Task: estimate the r2SCAN meta-GGA result for La2Au3Ge (#25) (remark: metallic, and in good metals electrons carry most of the heat).
Answer: K/G 3.15, longitudinal sound velocity 3.33 km/s, speed of sound (transverse waves) 1.57 km/s, v_m 1.77 km/s, Debye temp. 182 K and theoretical minimum κ_L 0.43 W/m·K

Q: What does r2SCAN+rVV10 give for Na3TlCl6 (P-31c)?
A: The number of 6s electrons per thallium atom in filled states is 1.0, the DOS-weighted average of E − E_VBM over occupied Tl 6s states is -5.26 eV, the number of 6p electrons per thallium atom in filled states is 1.3, the number of 3p electrons per chlorine atom in filled states is 5.6 and the DOS-weighted average of E − E_VBM over occupied Cl 3p states is -0.87 eV.

Task: estimate the r2SCAN+rVV10 result for NH4Ga(NH3)F4 (C2/m).
Answer: conduction-band effective mass 0.51 mₑ

Q: What does r2SCAN meta-GGA give for Zr3Fe7Co2 (R-3m)?
A: The mean atoms-in-molecules (AIM) charge on Zr is 1.45 e, the mean atoms-in-molecules (AIM) charge on Fe is -0.45 e and the mean atoms-in-molecules (AIM) charge on Co is -0.59 e.

Task: estimate the r2SCAN meta-GGA result for Mg4ZrAg (P4/mmm).
Answer: d_NN(Mg–Ag) 2.84 angstrom, first-neighbor distance r(Mg–Mg) 3.09 angstrom and d_NN(Mg–Zr) 3.12 angstrom

Task: estimate the r2SCAN + spin-orbit coupling result for Ac2TiP2N6 (R-3m).
Answer: SOC-induced valence-band spin splitting 0.00 meV, VB spin-splitting coefficient α 0.00 eV Å, SOC-induced conduction-band spin splitting 0.00 meV and k-linear conduction-band spin-splitting coefficient 0.00 eV Å

Task: estimate the r2SCAN meta-GGA result for TaCrIr2 (#139).
Answer: Cr quadrupolar coupling constant C_Q (absolute value) 5.71 MHz and highest NQR transition frequency for Cr 2.99 MHz

Task: estimate the r2SCAN meta-GGA result for BaPd2Al2 (#139).
Answer: ρ × λ (worst axis) 27.1 ×10⁻¹⁶ Ω m²